Calculated properties

When trigonal Sn<sub>3</sub>STe<sub>2</sub> (P-3m1, #164) (P-3m1 configuration, 33% heteroatomic pairs) is calculated with PBE, the unit-cell edge length a is 4.401 Å, the unit-cell parameter c is 10.73 Å, the mass density is 5.933 g/cm³ and the mean NN distance is 3.075 Å. When orthorhombic Sr<sub>3</sub>Ni<sub>2</sub>O<sub>5</sub> (Immm, #71) is calculated with PBE, the unit-cell edge length a is 3.578 Å, the unit cell dimension b is 3.825 Å, the unit-cell parameter c is 20.37 Å, the mass density is 5.483 g/cm³, the mean NN distance is 2.115 Å and the shortest center-to-vertex distance in the Ni coordination polyhedron is 1.912 Å. We ran PBEsol on monoclinic MgZnW<sub>2</sub>O<sub>8</sub> (P2, #3) (ε_[001] = -2.4%, uniaxial) and found that its unit-cell edge length a is 4.722 Å, its unit cell dimension b is 5.742 Å, its unit-cell parameter c is 4.812 Å, its mass density is 7.451 g/cm³, its mean NN distance is 1.875 Å and its shortest center-to-vertex distance in the Zn coordination polyhedron is 2.018 Å. We ran PBE on Hf2Zr3O10 (I4/mmm) (+3% biaxial strain in the (001) plane) and found that its unit-cell edge length a is 3.714 Å, its unit-cell parameter c is 25.26 Å, its mass density is 7.536 g/cm³, its mean NN distance is 2.243 Å, its shortest center-to-vertex distance in the Zr coordination polyhedron is 2.249 Å and its longest center-to-vertex distance in the Zr coordination polyhedron is 2.251 Å. When trigonal Mg<sub>4</sub>S<sub>2</sub>SeTe (P3m1, #156) ((0001) plane strained biaxially by -4.5%) is calculated with PBE, the unit-cell edge length a is 4.026 Å, the unit-cell parameter c is 14.29 Å, the mass density is 3.047 g/cm³, the mean NN distance is 2.497 Å, the shortest center-to-vertex distance in the Te coordination polyhedron is 2.685 Å and the longest center-to-vertex distance in the Te coordination polyhedron is 2.783 Å. When triclinic Li<sub>4</sub>GeO<sub>4</sub> (lithium orthogermanate) (P-1, #2) ((001) plane strained biaxially by -1%) is calculated with PBEsol, the unit-cell edge length a is 5.083 Å, the unit cell dimension b is 5.110 Å, the unit-cell parameter c is 7.668 Å, the mass density is 3.135 g/cm³, the mean NN distance is 1.844 Å and the shortest center-to-vertex distance in the Ge coordination polyhedron is 1.746 Å. When tetragonal NaW<sub>7</sub> (P-4m2, #115) ((110) plane strained biaxially by -1.5%) is calculated with PBE, the unit-cell edge length a is 5.082 Å, the unit-cell parameter c is 5.064 Å, the mass density is 16.64 g/cm³, the mean NN distance is 2.599 Å, the shortest center-to-vertex distance in the Na coordination polyhedron is 2.532 Å and the longest center-to-vertex distance in the Na coordination polyhedron is 3.143 Å. When orthorhombic Cd<sub>4</sub>HgSe<sub>2</sub>Te<sub>3</sub> (Imm2, #44) ((100) plane strained biaxially by -1%) is calculated with PBEsol, the unit-cell edge length a is 4.548 Å, the unit cell dimension b is 4.459 Å, the unit-cell parameter c is 31.04 Å, the mass density is 6.283 g/cm³, the mean NN distance is 2.721 Å and the shortest center-to-vertex distance in the Hg coordination polyhedron is 2.794 Å. When monoclinic Cs<sub>2</sub>Rb<sub>4</sub>Fe<sub>2</sub>O<sub>5</sub> (C2/m, #12) is calculated with PBE+U, the unit-cell edge length a is 7.263 Å, the unit cell dimension b is 12.16 Å, the unit-cell parameter c is 7.199 Å and the β angle of the conventional unit cell is 92.00 °. When monoclinic PbSi<sub>5</sub>C<sub>6</sub> (Cm, #8) is calculated with PBEsol, the unit-cell edge length a is 16.60 Å, the unit cell dimension b is 3.179 Å, the unit-cell parameter c is 5.523 Å, the mass density is 5.071 g/cm³, the mean NN distance is 1.902 Å and the β angle of the conventional unit cell is 109.4 °. When monoclinic LaYNb<sub>2</sub>O<sub>8</sub> (C2, #5) ((010) plane strained biaxially by +1.5%) is calculated with PBEsol, the unit-cell edge length a is 7.220 Å, the unit cell dimension b is 11.03 Å, the unit-cell parameter c is 5.184 Å, the mass density is 5.741 g/cm³, the mean NN distance is 1.972 Å and the shortest center-to-vertex distance in the O coordination polyhedron is 1.851 Å. When tetragonal La<sub>2</sub>CH<sub>2</sub> (I-4m2, #119) (at a pressure of 8 GPa) is calculated with r2SCAN, the unit-cell edge length a is 3.830 Å, the unit-cell parameter c is 14.31 Å, the mass density is 4.619 g/cm³, the mean NN distance is 2.283 Å, the shortest center-to-vertex distance in the H coordination polyhedron is 2.253 Å and the longest center-to-vertex distance in the H coordination polyhedron is 2.328 Å.